According to r²SCAN, Ba2SiO4 in P21/m has a ΔH_f of -3.23 eV per atom. Experimentally, Ba2SiO4 (orthorhombic, Pnma) has a formation enthalpy of -2272.3 kJ/mol (298 K).